First-principles data

[AM05] CrPt4NiP (space group P4/mmm): computed band gap = 0.00 eV
[DD-r²SCANH+SOC] CsRbK2Pt2Te4 (space group C2), -1% biaxial strain in the (010) plane: computed band gap = 1.94 eV